Calculated properties

formula & case & method & remark & binding energy of occupied level 1 (counted from the highest, with levels of like energy grouped) [eV] & binding energy of occupied level 2 (counted from the highest, with levels of like energy grouped) [eV] & binding energy of occupied level 3 (counted from the highest, with levels of like energy grouped) [eV] & binding energy of occupied level 4 (counted from the highest, with levels of like energy grouped) [eV] & binding energy of occupied level 5 (counted from the highest, with levels of like energy grouped) [eV] & binding energy of occupied level 6 (counted from the highest, with levels of like energy grouped) [eV] \\
\hline
gaseous GeCl3(O2CH) & name: trichloro(formato)germane & G0W0@ωB97X-D3(BJ)//ωB97X-D3(BJ) & - & 11.7 & 12.4 & 12.5 & 12.8 & 13.0 & 13.0 \\
gaseous YCl2(NHtBu) & name: (tert-butylamido)dichloroyttrium & G0W0@ωB97X-D3(BJ)//ωB97X-D3(BJ) & not checked against measurements & 9.1 & 11.1 & 11.2 & 11.5 & 11.5 & 11.7 \\